Calculations on hexagonal NaNi₂P in P6₃/mmc with DFT-r2SCAN yield a calculated density of 4.44 g cm⁻³, a decomposition energy (negative if stable) of 101 meV/atom, a cohesive energy of 3.79 eV atom⁻¹ and a density of states at the Fermi level of 0.55 per eV per atom.

With r²SCAN+U, we obtain for monoclinic KNd₂NiO₅ in P2₁/c a calculated density of 6.04 g cm⁻³.

Calculations on hexagonal Ta₂NiAl₃ in P6₃/mmc with DFT-PBE yield a calculated density of 9.35 g cm⁻³, a decomposition energy (negative if stable) of -64 meV/atom, a cohesive energy of 5.69 eV atom⁻¹ and a density of states at the Fermi level of 0.30 per eV per atom.

With DFT-r2SCAN, we obtain for CeBeB5 in I4/mmm a calculated density of 4.46 g cm⁻³, a decomposition energy (negative if stable) of 146 meV/atom, a cohesive energy of 5.92 eV atom⁻¹ and a density of states at the Fermi level of 0.29 per eV per atom.

With rev-vdW-DF2, we obtain for montroydite (HgO) in Pnma a calculated density of 10.61 g cm⁻³. As measured, it has a density of 11.1 g/cm³ (montroydite, orthorhombic, 277 K).

With r²SCAN+rVV10, we obtain for orthorhombic silver sesquioxide in Fdd2 a calculated density of 7.16 g cm⁻³ and a cohesive energy of 3.07 eV atom⁻¹. When it is measured, the density is 7.084 g/cm³.

With DFT-PBE, we obtain for Hg3Si5Te12 in R3 (no spin) a calculated density of 2.93 g cm⁻³ and a cohesive energy of 2.67 eV atom⁻¹.

With DFT-r2SCAN, we obtain for hexagonal Ca₃Al in P6₃/mmc a calculated density of 1.92 g cm⁻³, a decomposition energy (negative if stable) of 72 meV/atom, a cohesive energy of 2.56 eV atom⁻¹ and a density of states at the Fermi level of 0.99 per eV per atom. In the lab, Ca3Al (amorphous) shows a density of 1.8 g/cm³.

With DFT-r2SCAN, we obtain for tetragonal Sc₂SnH₂ in I4/mmm a calculated density of 5.01 g cm⁻³, a decomposition energy (negative if stable) of 1 meV/atom, a cohesive energy of 3.92 eV atom⁻¹ and a density of states at the Fermi level of 0.17 per eV per atom.

Calculations on tetragonal potassium hexachlorotantalate(IV) in I4/mmm with r²SCAN+rVV10 yield a calculated density of 3.32 g cm⁻³, a decomposition energy (negative if stable) of 7 meV/atom and a cohesive energy of 3.96 eV atom⁻¹. In experiments on K2TaCl6 (phase not stated), the density is 3.017 g/cm³.

With r²SCAN+U+rVV10, we obtain for BeMnWBr7 in C2221 a calculated density of 4.53 g cm⁻³ and a decomposition energy (negative if stable) of 54 meV/atom.

Calculations on beta-lutetium orthoborate with DFT-r2SCAN yield a calculated density of 6.89 g cm⁻³, a decomposition energy (negative if stable) of 13 meV/atom and a cohesive energy of 7.13 eV atom⁻¹. Measurements on LuBO3 (phase not stated) find a density of 6.9 g/cm³.